Computed values

Compound; Space group; Functional; Result
Ac1 Ca1 Zn2; #225; r2SCAN; volume 27.4 Å³ per atom
As1 Cu1 La2 S5; #36; r2SCAN; "quadrupole coupling size (As) 32.1 MHz; highest NQR line (As) 17.1 MHz"
Fe1 La2 Ra1 S5; #140; r2SCAN; "energy above hull 0.0 meV/atom; cohesive energy 5.27 eV/atom; density 5.40 g/cm³; formation energy with spin-orbit coupling -2.069 eV/atom"
Na6CuF8; I4/mmm; r²SCAN + SOC; spin magnetisation 0.06 T
Ce1 Gd3 S4; #12; r2SCAN; "resistivity times mean free path along worst axis 25.7 ×10⁻¹⁶ Ω m²; spin polarisation of current 44 %"
K2MoCl4F2; P-1; r²SCAN+U shifted to the HSE06 gap; "refractive index at 589 nm (at 40° from c) 1.76; refractive index at 589 nm (at 39° from a) 1.85; refractive index at 589 nm (at 35° from b) 1.92"
La12 Sn3 Zn1; #123; r2SCAN; "shear modulus 20.7 GPa; Young's modulus 53.1 GPa; Poisson ratio 0.28; density 6.82 g/cm³; hydrostatic bulk modulus 40.8 GPa; universal anisotropy index 0.29"
BaPdZrSe3; P21/m; r²SCAN+rVV10; states at the Fermi level 0.055 per eV per atom